First-principles data

formula	theory	remark	ΔEc (In₀.₈₇₅Ga₀.₁₂₅Sb relative to In₀.₄₃₇₅Al₀.₃₇₅Ga₀.₁₈₇₅Sb) [eV]	ΔEv (In₀.₄₃₇₅Al₀.₃₇₅Ga₀.₁₈₇₅Sb relative to In₀.₈₇₅Ga₀.₁₂₅Sb) [eV]	calculated energy gap of In₀.₄₃₇₅Al₀.₃₇₅Ga₀.₁₈₇₅Sb [eV]	calculated energy gap of In₀.₈₇₅Ga₀.₁₂₅Sb [eV]
interface of In₀.₄₃₇₅Al₀.₃₇₅Ga₀.₁₈₇₅Sb with In₀.₈₇₅Ga₀.₁₂₅Sb, strained to InSb (001)	HSE06+SOC	a layer has next to no gap	-0.359	-0.053	0.388	-0.024